CuCaGe2O6 [C2/c] by DFT-r2SCAN → magnetic moment 0.0 μB per atom
V2CrLiO6 [C2/c] by DFT-PBE → magnetic moment 0.5 μB per atom
K2CsSb [Fm-3m] by DFT-r2SCAN → magnetic moment 0.0 μB per atom
LiAsF6 [R-3] by DFT-r2SCAN → magnetic moment 0.0 μB per atom
MgZnTi2O6 [R3] by DFT-r2SCAN → magnetic moment 0.0 μB per atom
Al2PdEu [Cmcm] by DFT-r2SCAN → magnetic moment 1.8 μB per atom
NiFeO3H [R3m] by r²SCAN+rVV10 → magnetic moment 0.0 μB per atom
Ni2CdO3 [P-3m1] by r²SCAN+U → magnetic moment 0.0 μB per atom
InCa [Pm-3m] by DFT-r2SCAN → magnetic moment 0.0 μB per atom
antiperovskite Sr3SbN by r²SCAN+rVV10 → magnetic moment 0.0 μB per atom
W2VTa [Immm] by DFT-r2SCAN → magnetic moment 0.0 μB per atom
CrMoO3 [R3c] by r²SCAN+U → magnetic moment 0.0 μB per atom
Pt5Sr4Ge3 [R3] by DFT-r2SCAN → magnetic moment 0.0 μB per atom
SnAsSe3 [R3m] by r²SCAN+rVV10 → magnetic moment 0.0 μB per atom
Pd2As2Se3 [Pmn21] by DFT-r2SCAN → magnetic moment 0.0 μB per atom
Sn2In2Sc [Cmmm] by DFT-r2SCAN → magnetic moment 0.0 μB per atom
FrNiO [Cmcm] by DFT-r2SCAN → magnetic moment 0.0 μB per atom
Ta3Te2Se4 [P3m1] by optB86b-vdW → magnetic moment 0.0 μB per atom
A-site-ordered perovskite Mn4Cu3BiO12 by DFT-r2SCAN → magnetic moment 0.5 μB per atom
HgNa [Cmcm] by DFT-PBE → magnetic moment 0.0 μB per atom
SrGe [Pnma] by DFT-r2SCAN → magnetic moment 0.0 μB per atom
ZnPt5Mn2 [P4mm] by DFT-r2SCAN → magnetic moment 0.0 μB per atom
Fe11NaO17 [R3m] by r²SCAN+U → magnetic moment 0.0 μB per atom
CdCuO2 [P21/m] by DFT-r2SCAN → magnetic moment 0.0 μB per atom
Hf2YbCaO6 [Pmn21] by r²SCANh → magnetic moment 0.0 μB per atom
SrH [P-3m1] by HSEsol → magnetic moment 0.0 μB per atom
MnKCs4S4 [C2/c] by DFT-PBE → magnetic moment 0.0 μB per atom
BiK3O4 [Pmn21] by DFT-PBE → magnetic moment 0.0 μB per atom
Rh2CoFe3Si2 [P-4m2] by DFT-r2SCAN → magnetic moment 1.4 μB per atom
Mo2VC2 [Cm] by DFT-r2SCAN → magnetic moment 0.0 μB per atom
RuTiO4 [I41md] by DFT-r2SCAN → magnetic moment 0.0 μB per atom
Sr2La2NiAlO8 [Cmmm] by r²SCAN+U → magnetic moment 0.0 μB per atom